Simulation summary

Compound & Symmetry & System & Functional & Result \\
\hline
CaZn2 & P6/mmm & +2% biaxial strain in the (0001) plane & GGA-PBEsol & D(E) averaged from about 0.2 eV below to about 0.2 eV above EF 0.661 states/eV per atom; Fermi-surface average of vF 5.678 10⁵ m/s \\
K₂Sn₂CS & P3m1, No. 156 & +6.75% shear, axes [11̄00] and [0001] & GGA-PBE & D(E) averaged from about 0.2 eV below to about 0.2 eV above EF 0.745 states/eV per atom; energy relative to the unstrained structure 3.609 meV per atom; shear stress σs 0.455 GPa \\
NbW₃ & Cmmm, No. 65 & (001)-plane biaxial strain: +1.5% & GGA-PBEsol & D(E) averaged from about 0.2 eV below to about 0.2 eV above EF 0.406 states/eV per atom; energy relative to the unstrained structure 9.793 meV per atom; average in-plane stress (σxx + σyy)/2 (tensile > 0) 6.672 GPa \\
NbMoGe₂Si₂ & F222, No. 22 & under uniaxial strain of -2.25% in the [100] direction & GGA-PBE & D(E) averaged from about 0.2 eV below to about 0.2 eV above EF 0.458 states/eV per atom; energy relative to the unstrained structure 7.370 meV per atom; uniaxial stress σ (positive in tension) -6.993 GPa \\